Simulation summary

Calculations on GaNaOTe (space group R3m, No. 160) (at 2 GPa) with DFT-LDA yield a DOS within ~0.2 eV of E_F of 0.590 states/eV per atom. With DFT-LDA, we obtain for CdMnNF (space group P-6m2, No. 187) (at 5 GPa) (remark: doubtful) a DOS within ~0.2 eV of E_F of 0.097 states/eV per atom and a spin polarization ratio near the Fermi energy of 36.20 %. Calculations on NbBiO2 (space group R-3m, No. 166) with rSCAN yield a DOS within ~0.2 eV of E_F of 0.748 states/eV per atom and a ⟨v_F⟩ of 3.589 10⁵ m/s. Calculations on LaCa2 (space group Fd-3m, No. 227) with DFT (PBEsol) yield a DOS within ~0.2 eV of E_F of 2.712 states/eV per atom. With DFT (PBEsol), we obtain for TaRuO4 (space group Cmmm, No. 65) a DOS within ~0.2 eV of E_F of 0.655 states/eV per atom. Calculations on TiGeSi (space group F222, No. 22) with MS2 yield a DOS within ~0.2 eV of E_F of 0.346 states/eV per atom. Calculations on Co2PtNi2 (space group R3m) with DFT (PBEsol) yield a DOS within ~0.2 eV of E_F of 1.194 states/eV per atom, a spin polarization ratio near the Fermi energy of -72.69 % and a highest spin moment of any atom of 1.754 μB. With DFT (PBEsol), we obtain for Pd2Pt2GeSi3 (space group Pm, No. 6) (at 5 GPa) a DOS within ~0.2 eV of E_F of 0.237 states/eV per atom. Calculations on NbTeF2 (space group P4/mmm, No. 123) (biaxially strained by +1.2% in the (001) plane) with DFT (r2SCAN) yield a DOS within ~0.2 eV of E_F of 0.620 states/eV per atom, a ⟨v_F⟩ of 4.312 10⁵ m/s, an energy difference ΔE with respect to the unstrained lattice of 4.044 meV per atom and an average in-plane normal stress (+ tensile, − compressive) of 2.641 GPa. With DFT (PBEsol), we obtain for ZrHf2C3 (space group P-3m1) (on the lattice of ZrTa2C3) a DOS within ~0.2 eV of E_F of 0.138 states/eV per atom, a free-carrier plasma energy averaged over all directions of 3.445 eV, an ab-plane unscreened plasma frequency of 3.442 eV, a c-axis unscreened plasma energy of 3.452 eV, an orientationally averaged ρλ figure of merit of 28.25 10⁻¹⁶ Ω m² and a resistivity–mean free path product in the basal plane of 28.17 10⁻¹⁶ Ω m². With DFT (PBE), we obtain for Pb3Ge5 (space group P3m1, No. 156) a DOS within ~0.2 eV of E_F of 0.175 states/eV per atom. Calculations on Zn2NaGe2 (space group I4/mmm, No. 139) (under uniaxial strain of -2% in the [001] direction) with DFT (PBEsol) yield a DOS within ~0.2 eV of E_F of 0.198 states/eV per atom, an energy difference ΔE with respect to the unstrained lattice of 2.928 meV per atom and a longitudinal stress in uniaxial tension (+) or compression (−) of -2.357 GPa.